Calculated properties

Compound	Space group	System	Functional	Remark	Result
cubic SnMg₂	-	+3% shear strain between [001] and [110]	optB88-vdW	doubtful: differences from other cells or methods may come from unequal k-meshes, smearings or other settings	elastic strain energy 2.839 meV atom⁻¹
GeSi₇	C2/m	-1.5% biaxial strain in the (010) plane	Tersoff (force field)	-	elastic strain energy 5.697 meV atom⁻¹; average in-plane normal stress (+ tensile, − compressive) -3.064 GPa
Mg₂SiO₄	Fd3̄m	-2.4% uniaxial strain along [110]	rigid-ion Morse (force field)	-	elastic strain energy 4.729 meV atom⁻¹; uniaxial stress (tension positive) -6.640 GPa
WTi3Se5TeS2	P3m1	+1.5% shear strain between [1-100] and [0001]	LDA	doubtful: it includes the strain energy of another functional's geometry	elastic strain energy -0.020 meV atom⁻¹
CuAu-ordered GaInSb₂	-	+1% biaxial strain in the (001) plane, other dimensions held	PBE+D3(BJ)	-	elastic strain energy 1.841 meV atom⁻¹; average in-plane normal stress (+ tensile, − compressive) 0.959 GPa
Ba4Ti3O10	Cmce	+1.2% uniaxial strain along [010]	rigid-ion Morse (force field)	doubtful	elastic strain energy 1.254 meV atom⁻¹; uniaxial stress (tension positive) 2.399 GPa
Zn2SeTe	R3m	+1.5% biaxial strain in the (0001) plane, other dimensions held	LDA	-	elastic strain energy 4.921 meV atom⁻¹; average in-plane normal stress (+ tensile, − compressive) 2.015 GPa
Mg₂ZrTiS₆ (magnesium zirconium titanium sulfide)	R3	-2% uniaxial strain along [11-20]	PBE	-	elastic strain energy 2.267 meV atom⁻¹; uniaxial stress (tension positive) -1.773 GPa
Nb₄NaO₅F	P4/mmm	+2% biaxial strain in the (001) plane	r2SCAN	doubtful	elastic strain energy 14.80 meV atom⁻¹
ScInO₃ (scandium indium oxide)	R3c	+1% biaxial strain in the (10-10) plane, other dimensions held	r2SCAN	-	elastic strain energy 2.977 meV atom⁻¹; average in-plane normal stress (+ tensile, − compressive) 3.820 GPa
Mg3SeTe2	Imm2	+0.75% biaxial strain in the (010) plane	LAK	-	elastic strain energy 0.787 meV atom⁻¹; average in-plane normal stress (+ tensile, − compressive) 0.541 GPa
Sn₂GeSiO₈	Cmm2	-1% biaxial strain in the (001) plane	MACE-MPA-0 (machine-learned potential)	-	elastic strain energy 2.177 meV atom⁻¹; average in-plane normal stress (+ tensile, − compressive) -3.360 GPa